Relaxed structures from a DFT study of interstitial Al at the Si core of the Lomer edge dislocation in SiC (F-43m)

They can include metastable forms and reference structures, such as a clean host or a free molecule. Learned potentials proposed many of the starting structures, and made any amorphous part.

The defect in the dipole's cell (AlC280Si280, charge -1), relaxed in r2SCAN:
561
Lattice="15.3561 -15.482 -1.5404 15.3562 15.482 1.5401 0 0 12.3218" pbc="T T T"
Si 15.294 -13.818 0
C 16.941 -12.718 0
C 13.898 -12.648 0.001
Si 15.732 -9.39 0.002
Si 18.804 -9.43 0.005
Si 12.725 -9.311 0.002
Si 9.72 -9.198 0.001
C 14.265 -8.26 0.003
C 17.298 -8.299 0.004
C 20.408 -8.34 0.007
C 8.182 -8.182 0.001
C 11.26 -8.197 0.002
Si 6.654 -5.136 -0.003
Si 9.726 -5.145 0
Si 12.749 -5.076 0.006
Si 15.757 -5.009 0.012
Si 18.827 -4.948 0.006
Si 21.971 -4.889 0.003
Si 25.119 -4.897 0.001
C 8.19 -4.149 -0.006
C 11.21 -4.064 0.006
C 5.191 -4.021 -0.009
C 14.208 -3.948 0.021
C 17.237 -3.871 0.006
C 20.353 -3.798 0.003
C 26.743 -3.802 0.001
C 23.548 -3.703 0.001
Si 7.062 -0.962 -0.011
Si 9.386 -1.022 -0.008
Si 4.161 -0.652 0
Si 12.294 -0.738 0.014
Si 1.104 -0.579 0.001
Si 15.302 -0.609 -0.002
Si 18.384 -0.526 0
Si 28.717 -0.518 0.001
Si 21.563 -0.369 0
Si 25.532 -0.368 0.001
C 15.05 -14.905 1.541
Si 14.058 -11.559 1.541
Si 17.103 -11.626 1.54
C 18.736 -10.553 1.54
C 15.646 -10.484 1.541
C 12.664 -10.368 1.541
Si 8.182 -7.167 1.54
Si 11.264 -7.176 1.542
Si 14.284 -7.195 1.543
Si 17.323 -7.194 1.543
Si 20.422 -7.198 1.541
C 6.639 -6.153 1.539
C 9.727 -6.161 1.541
C 12.776 -6.121 1.544
C 15.796 -6.096 1.546
C 18.864 -6.073 1.542
C 21.989 -6.046 1.541
Si 8.191 -3.144 1.535
Si 5.261 -2.977 1.535
Si 11.142 -3.019 1.543
Si 14.078 -2.852 1.548
Si 17.116 -2.768 1.542
Si 20.269 -2.673 1.541
Si 26.825 -2.676 1.541
Si 23.546 -2.546 1.541
C 6.783 -2.001 1.525
C 9.622 -2.043 1.537
C 3.921 -1.74 1.539
C 15.495 -1.689 1.543
C 18.58 -1.62 1.541
C 28.517 -1.616 1.541
C 21.783 -1.485 1.541
C 25.313 -1.485 1.541
Si 10.22 1.385 1.515
Si 6.21 1.458 1.535
Si 3.022 1.607 1.539
Si 13.363 1.568 1.533
Si 16.438 1.649 1.538
Si 19.448 1.755 1.539
Si 27.637 1.759 1.541
Si 22.254 2.086 1.541
Si 24.828 2.087 1.541
C 8.114 2.405 1.511
C 11.626 2.635 1.535
C 4.741 2.669 1.538
C 14.783 2.745 1.539
C 17.827 2.828 1.54
C 20.704 3.052 1.541
C 26.378 3.053 1.541
C 23.541 3.325 1.541
Si 9.733 5.896 1.527
Si 6.587 5.952 1.545
Si 12.9 6.017 1.536
Si 15.987 6.083 1.539
Si 18.996 6.171 1.541
Si 22 6.284 1.541
C 8.176 7.09 1.538
C 11.287 7.096 1.535
C 14.415 7.167 1.539
C 17.457 7.226 1.54
C 20.461 7.288 1.541
Si 19.005 10.436 1.536
Si 12.903 10.518 1.541
Si 15.997 10.494 1.54
C 14.508 11.616 1.541
C 17.564 11.585 1.54
C 12.495 -1.8 1.554
Si 15.294 -13.818 3.081
C 16.941 -12.719 3.081
C 13.898 -12.649 3.081
Si 15.732 -9.392 3.08
Si 18.805 -9.432 3.076
Si 12.724 -9.312 3.081
Si 9.719 -9.198 3.081
C 14.264 -8.262 3.08
C 17.299 -8.302 3.078
C 20.408 -8.34 3.074
C 8.18 -8.181 3.081
C 11.258 -8.198 3.081
Si 6.65 -5.135 3.081
Si 9.721 -5.144 3.081
Si 12.74 -5.073 3.081
Si 15.746 -5.002 3.08
Si 18.822 -4.947 3.077
Si 21.968 -4.889 3.078
Si 25.118 -4.897 3.08
C 8.184 -4.148 3.081
C 11.203 -4.061 3.081
C 5.185 -4.024 3.08
C 14.189 -3.932 3.08
C 17.227 -3.867 3.079
C 20.348 -3.797 3.079
C 26.742 -3.802 3.08
C 23.546 -3.702 3.08
Si 7.048 -1 3.08
Si 9.355 -1.036 3.081
Si 4.17 -0.657 3.081
Si 12.237 -0.707 3.081
Si 1.112 -0.579 3.081
Si 15.276 -0.6 3.081
Si 18.371 -0.523 3.08
Si 28.721 -0.518 3.081
Si 21.558 -0.369 3.08
Si 25.532 -0.368 3.081
C 5.88 0.397 3.08
C 10.518 0.356 3.081
C 2.779 0.523 3.081
C 13.607 0.494 3.081
C 16.686 0.566 3.08
C 19.773 0.67 3.08
C 27.316 0.672 3.081
C 22.725 1.069 3.082
C 24.36 1.069 3.082
Si 8.157 3.556 3.08
Si 11.472 3.736 3.08
Si 4.88 3.77 3.081
Si 14.617 3.838 3.08
Si 17.664 3.917 3.08
Si 20.609 4.105 3.081
Si 26.468 4.105 3.081
Si 23.539 4.291 3.081
C 9.767 4.745 3.08
C 6.569 4.786 3.081
C 12.974 4.903 3.08
C 16.073 4.99 3.081
C 19.056 5.114 3.081
C 22.011 5.277 3.081
C 25.065 5.276 3.081
Si 11.285 8.246 3.081
Si 8.183 8.251 3.081
Si 14.403 8.278 3.08
Si 17.448 8.297 3.08
Si 20.461 8.313 3.08
C 9.739 9.427 3.081
C 12.855 9.388 3.081
C 15.94 9.4 3.08
C 18.959 9.385 3.078
Si 14.625 12.719 3.081
Si 17.686 12.672 3.081
C 16.253 13.814 3.081
C 15.041 -14.906 4.621
Si 14.049 -11.559 4.622
Si 17.082 -11.624 4.621
C 15.633 -10.48 4.62
C 18.707 -10.538 4.616
C 12.658 -10.366 4.621
Si 8.181 -7.167 4.621
Si 11.263 -7.176 4.62
Si 14.281 -7.195 4.618
Si 17.317 -7.192 4.614
Si 20.409 -7.185 4.607
Si 23.532 -7.221 4.618
C 6.639 -6.153 4.622
C 9.726 -6.161 4.621
C 12.774 -6.12 4.618
C 15.792 -6.095 4.613
C 18.856 -6.066 4.612
C 21.983 -6.04 4.616
Si 8.191 -3.145 4.626
Si 5.261 -2.977 4.626
Si 11.142 -3.02 4.619
Si 14.078 -2.853 4.613
Si 17.117 -2.77 4.619
Si 20.268 -2.674 4.619
Si 26.824 -2.676 4.62
Si 23.545 -2.547 4.62
C 6.783 -2.001 4.636
C 9.622 -2.043 4.625
C 12.495 -1.8 4.608
C 3.921 -1.74 4.622
C 15.496 -1.691 4.618
C 18.58 -1.621 4.619
C 28.517 -1.616 4.62
C 21.782 -1.485 4.62
C 25.312 -1.485 4.621
Si 10.22 1.385 4.646
Si 6.21 1.458 4.626
Si 3.022 1.607 4.622
Si 13.363 1.568 4.628
Si 16.438 1.649 4.623
Si 19.448 1.755 4.621
Si 27.637 1.759 4.621
Si 22.253 2.086 4.622
Si 24.828 2.086 4.622
C 8.114 2.405 4.649
C 11.626 2.635 4.626
C 4.741 2.668 4.623
C 14.783 2.745 4.623
C 17.827 2.828 4.621
C 20.703 3.052 4.621
C 26.378 3.052 4.621
C 23.54 3.324 4.622
Si 9.733 5.896 4.633
Si 6.587 5.952 4.616
Si 12.901 6.017 4.625
Si 15.988 6.084 4.621
Si 18.996 6.172 4.621
Si 21.999 6.285 4.621
C 8.176 7.09 4.623
C 11.287 7.096 4.626
C 14.415 7.167 4.622
C 17.458 7.227 4.62
C 20.461 7.29 4.62
Si 19.003 10.435 4.62
Si 12.902 10.518 4.621
Si 15.996 10.495 4.621
C 14.507 11.616 4.621
C 17.562 11.585 4.621
C 20.372 -8.305 6.143
C 14.208 -3.949 6.141
Si 12.294 -0.739 6.148
C 10.639 0.292 6.141
Si 15.269 -13.817 6.161
C 16.888 -12.716 6.161
C 13.878 -12.648 6.162
Si 15.72 -9.388 6.16
Si 18.78 -9.419 6.154
Si 12.719 -9.31 6.161
Si 9.718 -9.197 6.161
C 14.257 -8.257 6.16
C 17.281 -8.291 6.157
C 8.18 -8.181 6.161
C 11.256 -8.196 6.161
Si 6.654 -5.136 6.165
Si 9.726 -5.145 6.162
Si 12.748 -5.077 6.156
Si 15.756 -5.01 6.15
Si 18.826 -4.95 6.156
Si 21.967 -4.888 6.158
Si 25.116 -4.895 6.16
C 8.19 -4.149 6.168
C 11.21 -4.064 6.156
C 5.191 -4.021 6.17
C 17.236 -3.873 6.156
C 20.351 -3.798 6.158
C 26.742 -3.801 6.161
C 23.546 -3.702 6.16
Si 7.062 -0.962 6.172
Si 9.386 -1.023 6.17
Si 4.161 -0.652 6.161
Si 1.104 -0.579 6.16
Si 15.302 -0.61 6.164
Si 18.383 -0.526 6.161
Si 28.717 -0.518 6.161
Si 21.562 -0.37 6.161
Si 25.531 -0.368 6.161
C 5.856 0.413 6.173
C 2.762 0.522 6.162
C 13.653 0.476 6.161
C 16.708 0.56 6.16
C 19.783 0.669 6.16
C 27.312 0.671 6.161
C 22.728 1.069 6.162
C 24.361 1.069 6.162
Si 8.063 3.561 6.21
Si 11.484 3.709 6.186
Si 4.836 3.786 6.161
Si 14.625 3.835 6.167
Si 17.668 3.917 6.162
Si 20.611 4.105 6.161
Si 26.465 4.106 6.162
Si 23.538 4.291 6.162
C 9.747 4.721 6.191
C 6.521 4.824 6.156
C 12.974 4.9 6.167
C 16.076 4.992 6.161
C 19.059 5.116 6.16
C 22.012 5.278 6.161
C 25.063 5.278 6.161
Si 11.284 8.252 6.163
Si 14.402 8.28 6.162
Si 17.448 8.298 6.162
Si 20.46 8.313 6.161
C 9.737 9.431 6.16
C 12.855 9.391 6.162
C 15.94 9.401 6.161
C 18.959 9.386 6.163
Si 14.625 12.72 6.16
Si 17.686 12.672 6.161
C 16.253 13.814 6.16
C 15.03 -14.908 7.702
Si 14.038 -11.558 7.702
Si 17.054 -11.62 7.701
C 15.614 -10.474 7.702
C 18.664 -10.519 7.701
C 12.652 -10.363 7.702
Si 8.184 -7.168 7.702
Si 11.266 -7.175 7.701
Si 14.282 -7.192 7.701
Si 17.314 -7.189 7.7
Si 20.407 -7.183 7.7
Si 23.526 -7.217 7.701
C 6.641 -6.157 7.702
C 9.731 -6.162 7.702
C 12.777 -6.117 7.7
C 15.791 -6.089 7.699
C 18.855 -6.066 7.7
C 21.98 -6.039 7.701
Si 8.21 -3.144 7.71
Si 5.273 -2.968 7.709
Si 11.175 -3.029 7.697
Si 14.127 -2.888 7.678
Si 17.139 -2.779 7.699
Si 20.277 -2.676 7.7
Si 26.824 -2.676 7.701
Si 23.548 -2.547 7.701
C 6.812 -1.98 7.72
C 9.645 -2.049 7.704
C 12.577 -1.864 7.659
C 3.925 -1.74 7.702
C 15.534 -1.708 7.697
C 18.6 -1.626 7.7
C 28.516 -1.616 7.701
C 21.791 -1.487 7.701
C 25.312 -1.486 7.701
Si 6.044 1.542 7.702
Si 13.44 1.546 7.71
Si 2.958 1.618 7.702
Si 16.47 1.643 7.705
Si 19.461 1.754 7.702
Si 27.627 1.759 7.702
Si 22.257 2.085 7.703
Si 24.827 2.087 7.702
C 11.759 2.598 7.708
C 4.592 2.69 7.702
C 14.832 2.739 7.705
C 17.847 2.829 7.7
C 20.71 3.054 7.701
C 26.372 3.054 7.702
C 23.541 3.325 7.702
Si 9.718 5.908 7.707
Si 6.533 6.015 7.677
Si 12.895 6.019 7.705
Si 15.987 6.085 7.702
Si 18.996 6.171 7.701
Si 21.999 6.285 7.701
C 8.156 7.107 7.698
C 11.28 7.102 7.704
C 14.413 7.168 7.702
C 17.457 7.227 7.701
C 20.461 7.289 7.701
Si 19.005 10.436 7.705
Si 12.903 10.52 7.701
Si 15.997 10.495 7.701
C 14.508 11.617 7.701
C 17.564 11.586 7.701
Si 10.557 1.169 7.811
C 7.642 2.596 7.792
Si 15.269 -13.817 9.242
C 16.888 -12.715 9.241
C 13.879 -12.648 9.242
Si 15.72 -9.387 9.243
Si 18.78 -9.418 9.248
Si 12.72 -9.309 9.243
Si 9.719 -9.197 9.242
C 14.257 -8.256 9.243
C 17.282 -8.289 9.245
C 8.182 -8.181 9.242
C 11.258 -8.195 9.243
Si 6.656 -5.139 9.242
Si 9.733 -5.146 9.242
Si 12.755 -5.075 9.242
Si 15.758 -5.007 9.243
Si 18.829 -4.951 9.244
Si 21.969 -4.888 9.243
Si 25.117 -4.895 9.242
C 8.195 -4.156 9.242
C 11.218 -4.062 9.242
C 5.192 -4.024 9.242
C 14.21 -3.941 9.242
C 17.242 -3.874 9.243
C 20.354 -3.798 9.242
C 26.743 -3.801 9.242
C 23.547 -3.702 9.242
Si 9.53 -1.02 9.242
Si 7.03 -0.943 9.242
Si 12.504 -0.877 9.241
Si 4.135 -0.655 9.242
Si 1.094 -0.58 9.242
Si 15.362 -0.618 9.242
Si 18.407 -0.529 9.241
Si 28.713 -0.519 9.242
Si 21.57 -0.369 9.242
Si 25.532 -0.368 9.242
C 10.989 0.052 9.241
C 5.814 0.427 9.242
C 13.761 0.446 9.241
C 2.74 0.523 9.242
C 16.757 0.553 9.241
C 19.803 0.667 9.241
C 27.308 0.671 9.242
C 22.733 1.069 9.242
C 24.363 1.07 9.243
Al 8.586 1.475 9.242
Si 11.479 3.693 9.241
Si 4.767 3.806 9.242
Si 7.829 3.8 9.241
Si 14.63 3.832 9.241
Si 17.671 3.917 9.241
Si 20.612 4.105 9.242
Si 26.461 4.106 9.242
Si 23.537 4.292 9.242
C 9.688 4.744 9.241
C 12.966 4.903 9.241
C 6.387 4.968 9.241
C 16.078 4.993 9.241
C 19.06 5.116 9.241
C 22.012 5.279 9.242
C 25.061 5.279 9.242
Si 11.283 8.255 9.241
Si 14.402 8.281 9.241
Si 17.447 8.297 9.242
Si 20.461 8.311 9.242
C 9.734 9.432 9.241
C 12.855 9.393 9.241
C 15.941 9.401 9.242
C 18.958 9.383 9.243
Si 14.624 12.72 9.241
Si 17.686 12.671 9.241
C 16.252 13.813 9.241
C 20.372 -8.304 9.258
Si 10.556 1.169 10.672
C 7.641 2.597 10.69
C 15.041 -14.906 10.782
Si 14.049 -11.558 10.782
Si 17.082 -11.623 10.782
C 15.633 -10.479 10.783
C 18.707 -10.536 10.786
C 12.659 -10.365 10.783
Si 8.185 -7.168 10.782
Si 11.267 -7.175 10.784
Si 14.284 -7.193 10.785
Si 17.318 -7.189 10.788
Si 20.41 -7.185 10.795
Si 23.533 -7.221 10.784
C 6.641 -6.157 10.781
C 9.731 -6.162 10.783
C 12.779 -6.117 10.785
C 15.793 -6.09 10.787
C 18.858 -6.066 10.791
C 21.984 -6.04 10.786
Si 8.21 -3.144 10.774
Si 5.273 -2.968 10.774
Si 11.175 -3.029 10.787
Si 14.127 -2.888 10.806
Si 17.139 -2.778 10.785
Si 20.278 -2.676 10.784
Si 26.825 -2.676 10.782
Si 23.548 -2.546 10.783
C 6.812 -1.98 10.763
C 9.644 -2.049 10.78
C 12.577 -1.864 10.824
C 3.925 -1.739 10.782
C 15.534 -1.707 10.786
C 18.6 -1.626 10.784
C 28.516 -1.616 10.782
C 21.791 -1.487 10.782
C 25.313 -1.486 10.782
Si 6.043 1.542 10.781
Si 13.439 1.546 10.772
Si 2.958 1.618 10.782
Si 16.47 1.643 10.778
Si 19.461 1.754 10.78
Si 27.627 1.759 10.782
Si 22.257 2.086 10.782
Si 24.827 2.087 10.783
C 11.758 2.598 10.774
C 4.591 2.691 10.782
C 14.832 2.739 10.778
C 17.847 2.829 10.781
C 20.711 3.054 10.782
C 26.372 3.054 10.783
C 23.541 3.325 10.782
Si 9.718 5.908 10.775
Si 6.533 6.015 10.805
Si 12.895 6.019 10.778
Si 15.987 6.085 10.781
Si 18.996 6.171 10.782
Si 22 6.285 10.782
C 8.156 7.107 10.784
C 11.28 7.102 10.779
C 14.413 7.168 10.781
C 17.457 7.226 10.782
C 20.461 7.288 10.782
Si 19.006 10.435 10.782
Si 12.903 10.52 10.782
Si 15.997 10.495 10.782
C 14.508 11.617 10.782
C 17.565 11.586 10.782
C 10.639 0.292 12.342
C 5.856 0.413 12.31
C 2.762 0.522 12.321
C 13.653 0.476 12.322
C 16.708 0.56 12.322
C 19.783 0.669 12.322
C 27.312 0.672 12.323
C 22.728 1.069 12.323
C 24.361 1.069 12.323
Si 8.063 3.562 12.273
Si 11.484 3.709 12.296
Si 4.835 3.787 12.323
Si 14.624 3.835 12.315
Si 17.668 3.917 12.32
Si 20.611 4.105 12.322
Si 26.466 4.106 12.323
Si 23.539 4.291 12.323
C 9.747 4.722 12.292
C 6.521 4.824 12.327
C 12.973 4.9 12.316
C 16.076 4.991 12.321
C 19.059 5.115 12.323
C 22.012 5.278 12.323
C 25.064 5.278 12.323
Si 11.285 8.252 12.319
Si 14.402 8.28 12.321
Si 17.448 8.296 12.322
Si 20.461 8.311 12.322
C 9.737 9.431 12.323
C 12.856 9.392 12.321
C 15.941 9.4 12.322
C 18.958 9.383 12.321
Si 14.624 12.719 12.323
Si 17.686 12.671 12.323
C 16.252 13.813 12.323
